DFT results

## homogeneous gas-phase silylation step NbF$_5$ + SiH$_4$ → Nb(SiH$_3$)F$_4$ + HF
PBE0-D3(BJ)//ωB97X-D3(BJ) results
remark: not checked against measurements
ΔH‡(298 K) relative to separated reactants on the singlet surface: 155.3 kJ mol⁻¹

## a-InGaZnO (In:Ga:Zn = 1:1:2), In atom (neighbours O at 2.07, 2.14, 2.18, 2.22, 2.31 and 2.32 Å; nearest metal Zn at 2.99 Å; 4.77 Å from the defect) at an O vacancy holding one H (charge 0; as H on metal; the missing O was bonded to 2 In and 2 Zn; nearest metals In at 1.9 Å, Zn at 2.0 Å, Zn at 2.2 Å, In at 2.7 Å and Zn at 3.5 Å)
LAK on r2SCAN geometries results
remark: a learned potential made the glass; this form is never the stable one in HSE06
s-orbital spin population in the atom's PAW sphere: 0.002 electrons
atomic p spin population (PAW sphere): 0.000 electrons
d-projected spin population within the atomic PAW sphere: 0.000 electrons

## single gas-phase pair of neutral Ne and Rh atoms, lowest state found, E(AB) − E(A) − E(B)
scalar-relativistic LDA results
remark: not checked against measurements
interaction energy at a separation of 1.1 Å: 42.61 eV
interaction energy at a separation of 1.2 Å: 26.51 eV
interaction energy at a separation of 1.3 Å: 16.36 eV
interaction energy at a separation of 1.4 Å: 9.837 eV
interaction energy at a separation of 1.5 Å: 5.838 eV
interaction energy at a separation of 1.6 Å: 3.427 eV

## gas-phase reaction Si(CH3)3(OCH3) + Si(OH)(OSiH3)3 → Si(CH3)3(OSi(OSiH3)3) + CH3OH, second reactant: a molecular model of a lone silanol; surface modeled: silica
ωB97M-V//ωB97X-D3(BJ) results
remark: not checked against measurements
298 K reaction enthalpy: -25.6 kJ mol⁻¹
ΔG$_r$ at 1 bar and 100 °C: -11.9 kJ mol⁻¹
ΔG$_r$ at 1 bar and 200 °C: -7.8 kJ mol⁻¹
ΔG$_r$ at 1 bar and 300 °C: -3.6 kJ mol⁻¹
ΔG$_r$ at 1 bar and 400 °C: 0.6 kJ mol⁻¹

## amorphous Si$_{40}$C$_{44}$H$_{60}$ (SiC:H, [H] = 42 at.%), reaction Si-H + H2 → Si-H + H2 of one molecule with one Si-H bond, cleavage of one 1.49 Å bond chosen for a low-lying transition state, between an attacked Si bonded to 1 H and 3 C and a leaving H bonded to 1 Si
r2SCAN on r2SCAN+rVV10 geometries results
remark: not checked against measurements; the glass is a bond-switching model
reactant complex energy with respect to the isolated molecule and the empty glass: 0.08 eV

## amorphous indium zinc oxide with an atomic In:Zn ratio of 5:1, In atom (bonded to 6 O at 2.08 to 2.32 Å), no defects, quench #2
LAK on r2SCAN geometries results
remark: such values missed their lab check, which had only other elements; a learned potential made the glass
indium-115 quadrupolar coupling C_Q: -209 MHz

## α-Al$_2$O$_3$, Al-site vacancy adjacent to Ge on the Al site, charge 0, spin 1, about C1 symmetry, nucleus: Al with 6 O at 1.84 to 1.99 Å, 1.87 Å from the atom with the most spin, mean of 2 alike
r2SCAN on HSE06 geometries results
remark: the ground state is unsure; the isotropic part lacks core polarization
isotropic hyperfine parameter a for ²⁷Al: -9.53 MHz
²⁷Al dipolar hyperfine coupling b (A$_∥$ = a$_{iso}$ + 2b): 0.53 MHz

## CH$_2$CCHC(CH$_2$)O* → CH$_2$CCHCCH$_2$* + O* on Mo(111)
rev-vdW-DF2 results
remark: not checked against measurements
ΔE$_r$ (each adsorbed species calculated separately): -0.55 eV

## amorphous InGaZnO4 (cooled at 3 K/ps), hydroxyl's O at interstitial H (charge +1)
LAK on r2SCAN geometries results
remark: such values missed their lab check; a learned potential made the glass; some sites include a lasting rearrangement of the glass
size of the quadrupole coupling C_Q of ¹⁷O (mean over the 3 sites where it's bonded to 1 In, 1 Ga and 1 Zn): 5.69 MHz
absolute value of C_Q(¹⁷O), averaged over the 3 sites with 1 In + 1 Zn coordination: 5.52 MHz
absolute value of C_Q(¹⁷O), averaged over the 4 sites with 1 In + 2 Zn coordination: 5.09 MHz

## Σ41 (910)[001] symmetric tilt grain boundary in bcc Ta
PBEsol + Landauer transport results
remark: the same calculation in r2SCAN missed its lab check; a lower structure may exist
resistance-area product: 0.369 fΩ m²
mean probability of electron backscattering at the interface: 40.2 %
area-normalized Landauer conductance: 1.088 ×10¹⁵ S/m²

## OSG (SiCOH) with one methyl group per three Si atoms (modeled as Si$_{30}$C$_{10}$O$_{55}$H$_{30}$), one He atom, most favorable site in one cell, center to nearest glass atom 3.09 Å before insertion, shortest contact after insertion 3.10 Å for He–H, no thermal motion
r2SCAN+rVV10 results
remark: the glass is a bond-switching model
net Bader charge of the helium atom: -0.01 e
Δr$_{max}$ of the host atoms: 0.09 Å
deformation energy of the glass: 0.00 eV

## gas-phase dissociative ionization e⁻ + BH(NMe2) → BH + NMe2⁺ + 2 e⁻
CCSD(T)//ωB97X-D3(BJ) results
remark: not checked against measurements; a ground state's spin is unsure; the ion is taken intact, though it has a lower isomer
0 K thermochemical threshold energy: 13.49 eV

## gaseous CClBr, name: bromochloromethylene
binary-encounter-Bethe (BEB) theory on Hartree-Fock orbitals with an ωB97M-V threshold results
remark: not checked against measurements
total ionisation cross section σ$_{ion}$ for 70 eV electrons: 8.67 Å²
total ionisation cross section σ$_{ion}$ for 100 eV electrons: 8.28 Å²
total ionisation cross section σ$_{ion}$ for 200 eV electrons: 6.38 Å²
total ionisation cross section σ$_{ion}$ for 500 eV electrons: 3.64 Å²
total ionisation cross section σ$_{ion}$ for 1000 eV electrons: 2.18 Å²

## mono-H-terminated Si(111), one H per top-layer Si, etch step (*Si)SiCl3 + HCl(g) → *SiH + SiCl4(g) (HCl breaking the last Si-Si back bond), in-plane supercell area: 1.15 nm2
transition-state theory on r2SCAN+rVV10 results
remark: this method missed its lab check on barriers
base-10 logarithm of the forward rate per unoccupied site in s⁻¹, from the gas at 1 Torr, 25 °C: -29.3
base-10 logarithm of the forward rate per unoccupied site in s⁻¹, from the gas at 1 Torr, 250 °C: -15.6
base-10 logarithm of the forward rate per unoccupied site in s⁻¹, from the gas at 1 Torr, 600 °C: -8.2
log10 of the rate coefficient in s⁻¹ for crossing the activation barrier from the adsorbed state, 25 °C: -23.2
log10 of the rate coefficient in s⁻¹ for crossing the activation barrier from the adsorbed state, 250 °C: -8.4

## a-InGaZnO (In:Ga:Zn = 3:2:1), Ga atom (bonded to 5 O; 2.70 Å from the defect) at interstitial H (charge -1; as H on metal; nearest metals In at 1.7 Å, In at 2.0 Å, Ga at 2.6 Å, Ga at 2.7 Å and Ga at 3.5 Å)
r²SCAN results
remark: such values missed their lab check; a learned potential made the glass; usually not the lowest form at this charge
nuclear quadrupole coupling constant C_Q of ⁷¹Ga: -25.1 MHz
EFG asymmetry parameter η: 0.59

## H interstitial in amorphous Ga-Zn-O (Ga:Zn = 1:2), 28 potential electron traps sampled, Fermi level at the conduction band bottom
HISS results
remark: a learned potential made the glass
percentage of sites whose stable charge state is +1: 68 %
percentage of sites whose stable charge state is -1: 32 %